Simulation summary

Calculations on a Zn atom (bonded to 4 O; 2.94 Å from the defect) at interstitial H (charge -1; as H on metal; nearest metals Zn at 1.7 Å, Zn at 1.7 Å, Zn at 2.6 Å, Zn at 2.7 Å and Zn at 2.9 Å) in amorphous ternary oxide containing indium and zinc in a mole ratio of 1 to 2 with r2SCAN meta-GGA (remark: such values missed their lab check; a learned potential made the glass; usually not the lowest form at this charge; includes a lasting rearrangement of the glass) yield a ⁶⁷Zn quadrupole coupling constant (C_Q) of -18.4 MHz and an asymmetry parameter η of the electric field gradient tensor of 0.77.
With LAK on r2SCAN geometries, we obtain for a Zn atom (bonded to 5 O; 2.85 Å from the defect) at interstitial H (charge +1; as a hydroxyl; nearest metals In at 2.3 Å, In at 2.5 Å, In at 2.6 Å, Zn at 2.7 Å and In at 2.8 Å) in amorphous oxide with a metal composition of In:Ga:Zn = 3:2:1 (remark: such values missed their lab check; a learned potential made the glass) a ⁶⁷Zn quadrupole coupling constant (C_Q) of -27.4 MHz.
Calculations on a Zn atom (bonded to 4 O; 3.82 Å from the defect) at an O vacancy (charge +2; the missing O was bonded to 2 In and 1 Zn; nearest metals Zn at 2.1 Å, In at 2.4 Å, In at 2.8 Å, Zn at 3.1 Å and Zn at 3.1 Å) in amorphous oxide with a metal composition of In:Ga:Zn = 2:1:3 with LAK on r2SCAN geometries (remark: such values missed their lab check; a learned potential made the glass; includes a lasting rearrangement of the glass) yield a ⁶⁷Zn quadrupole coupling constant (C_Q) of -15.8 MHz.
Calculations on a Zn atom (bonded to 4 O at 1.94 to 2.10 Å) in amorphous ternary oxide containing gallium and zinc in a mole ratio of 1 to 1 (melt-quench model no. 7, without defects) with r2SCAN with semicore states (remark: such values missed their lab check; a learned potential made the glass) yield a ⁶⁷Zn quadrupole coupling constant (C_Q) of 12.1 MHz.
Calculations on a Zn atom (with a share of the trapped electrons; neighbours O at 1.95, 1.95 and 2.03 Å; nearest metal Zn at 2.69 Å; 2.57 Å from the defect) at interstitial H (charge -1; as a hydroxyl; nearest metals Zn at 2.4 Å, Zn at 2.6 Å, Zn at 2.7 Å, Zn at 2.9 Å and Zn at 3.0 Å) in amorphous ternary oxide containing indium and zinc in a mole ratio of 1 to 5 with HSE06 on r2SCAN geometries (remark: such values missed their lab check; a learned potential made the glass; it may ionize in a larger cell; metals trap two of the electrons, and in HSE06 such forms are almost never as stable as charge +1) yield a ⁶⁷Zn quadrupole coupling constant (C_Q) of 22.9 MHz and an asymmetry parameter η of the electric field gradient tensor of 0.83.
Calculations on a Zn atom (bonded to 4 O; 3.67 Å from the defect) at an O vacancy (charge +2; the missing O was bonded to 1 Ga and 3 Zn; nearest metals Zn at 2.2 Å, Ga at 2.3 Å, Zn at 2.5 Å, Zn at 2.6 Å and Ga at 3.1 Å) in amorphous In-Ga-Zn oxide (In:Ga:Zn = 1:3:6) with r2SCAN meta-GGA (remark: such values missed their lab check; a learned potential made the glass; includes a lasting rearrangement of the glass) yield a ⁶⁷Zn quadrupole coupling constant (C_Q) of 20.8 MHz and an asymmetry parameter η of the electric field gradient tensor of 0.38.
Calculations on a Zn atom (bonded to 4 O at 1.96 to 2.07 Å) in amorphous ternary oxide containing gallium and zinc in a mole ratio of 5 to 1 (melt-quench model no. 8, without defects) with LAK on r2SCAN geometries (remark: such values missed their lab check; a learned potential made the glass; the sign means little, as η is near 1) yield a ⁶⁷Zn quadrupole coupling constant (C_Q) of 18.0 MHz.
With LAK on r2SCAN geometries, we obtain for a Zn atom (bonded to 4 O; 3.74 Å from the defect) at an O vacancy (charge 0; the missing O was bonded to 4 Zn; nearest metals Zn at 1.6 Å, Zn at 1.7 Å, Zn at 1.8 Å, Zn at 1.8 Å and Ga at 3.5 Å) in amorphous oxide with a metal composition of In:Ga:Zn = 1:1:4 (remark: such values missed their lab check; a learned potential made the glass) a ⁶⁷Zn quadrupole coupling constant (C_Q) of -16.5 MHz.
Calculations on a Zn atom (bonded to 4 O; 3.46 Å from the defect) at an O vacancy (charge +2; the missing O was bonded to 1 Ga and 2 Zn; nearest metals Zn at 2.4 Å, Ga at 2.4 Å, Zn at 3.0 Å, Zn at 3.2 Å and Zn at 3.5 Å) in amorphous ternary oxide containing gallium and zinc in a mole ratio of 1 to 2 with r2SCAN meta-GGA (remark: such values missed their lab check; a learned potential made the glass) yield a ⁶⁷Zn quadrupole coupling constant (C_Q) of -15.1 MHz and an asymmetry parameter η of the electric field gradient tensor of 0.83.
With LAK on r2SCAN geometries, we obtain for a Zn atom (bonded to 4 O at 1.96 to 2.08 Å) in amorphous In-Zn oxide (In:Zn = 1:1) (defect-free, quenched sample 5) (remark: such values missed their lab check; a learned potential made the glass) a ⁶⁷Zn quadrupole coupling constant (C_Q) of -15.9 MHz.
Calculations on a Zn atom (bonded to 4 O and 1 H; to 4 O without the defect; 2.17 Å from the defect) at an O vacancy with one H 2.4 Å away (charge -1; as H on metal; the missing O was bonded to 1 In and 2 Zn; the metals nearest to the vacant site are Zn at 1.5 Å, Zn at 1.6 Å, In at 2.4 Å, Zn at 2.8 Å and Zn at 2.9 Å) in amorphous oxide with a metal composition of In:Ga:Zn = 5:1:6 with r2SCAN meta-GGA (remark: such values missed their lab check; a learned potential made the glass; it may ionize in a larger cell; metals trap two of the electrons, and in HSE06 such forms are almost never as stable as charge +1) yield a ⁶⁷Zn quadrupole coupling constant (C_Q) of 20.1 MHz and an asymmetry parameter η of the electric field gradient tensor of 0.47.
Calculations on a Zn atom (bonded to 4 O; to 5 O without the defect; 3.80 Å from the defect) at an O vacancy (charge 0; the missing O was bonded to 1 Ga and 3 Zn; nearest metals Zn at 1.2 Å, Ga at 1.4 Å, Zn at 3.0 Å, Zn at 3.2 Å and Ga at 3.2 Å) in amorphous In-Ga-Zn oxide (In:Ga:Zn = 1:3:2) with r2SCAN meta-GGA (remark: such values missed their lab check; a learned potential made the glass; includes a lasting rearrangement of the glass) yield a ⁶⁷Zn quadrupole coupling constant (C_Q) of 28.5 MHz and an asymmetry parameter η of the electric field gradient tensor of 0.42.
With HSE06 on r2SCAN geometries, we obtain for a Zn atom (neighbours O at 1.87, 2.00 and 2.31 Å; H at 1.54 Å; nearest metal Ga at 2.82 Å; 1.54 Å from the defect) at interstitial H (charge -1; as H on metal; nearest metals Zn at 1.5 Å, Zn at 2.0 Å, Zn at 2.7 Å, Zn at 2.8 Å and Zn at 3.0 Å) in amorphous Ga-Zn oxide (Ga:Zn = 1:5) (remark: such values missed their lab check; a learned potential made the glass; usually not the lowest form at this charge; the sign means little, as η is near 1) a ⁶⁷Zn quadrupole coupling constant (C_Q) of -41.7 MHz and an asymmetry parameter η of the electric field gradient tensor of 1.
Calculations on a Zn atom (bonded to 4 O; 2.73 Å from the defect) at interstitial H (charge -1; as H on metal; nearest metals Ga at 1.6 Å, In at 2.2 Å, Zn at 2.6 Å, Zn at 2.7 Å and Ga at 3.6 Å) in amorphous oxide with a metal composition of In:Ga:Zn = 1:1:2 with r2SCAN meta-GGA (remark: such values missed their lab check; a learned potential made the glass; usually not the lowest form at this charge; includes a lasting rearrangement of the glass) yield a ⁶⁷Zn quadrupole coupling constant (C_Q) of -11.0 MHz and an asymmetry parameter η of the electric field gradient tensor of 0.62.
Calculations on a Zn atom (bonded to 4 O; 2.92 Å from the defect) at an O vacancy holding two H (charge 0; as two H on metals; the missing O was bonded to 3 In and 1 Zn; nearest metals In at 2.1 Å, In at 2.1 Å, Zn at 2.3 Å, In at 2.5 Å and Zn at 2.9 Å) in amorphous In-Ga-Zn oxide (In:Ga:Zn = 3:1:1) with HSE06 on r2SCAN geometries (remark: such values missed their lab check; a learned potential made the glass; the sign means little, as η is near 1) yield a ⁶⁷Zn quadrupole coupling constant (C_Q) of -20.5 MHz.
Calculations on a Zn atom (bonded to 4 O at 1.87 to 2.06 Å) in amorphous oxide with a metal composition of In:Ga:Zn = 1:2:1 (melt-quench model no. 7, without defects) with LAK on r2SCAN geometries (remark: such values missed their lab check; a learned potential made the glass) yield a ⁶⁷Zn quadrupole coupling constant (C_Q) of -20.4 MHz.
With LAK on r2SCAN geometries, we obtain for a Zn atom (bonded to 5 O; 3.70 Å from the defect) at an O vacancy with one H 3.9 Å away (charge -1; as H on metal; the missing O was bonded to 1 In and 3 Zn; the metals nearest to the vacant site are Zn at 1.5 Å, Zn at 1.7 Å, Zn at 1.8 Å, Zn at 2.6 Å and Zn at 2.9 Å) in amorphous ternary oxide containing indium and zinc in a mole ratio of 1 to 3 (remark: such values missed their lab check; a learned potential made the glass; metals trap two of the electrons, and in HSE06 such forms are almost never as stable as charge +1) a ⁶⁷Zn quadrupole coupling constant (C_Q) of 18.4 MHz.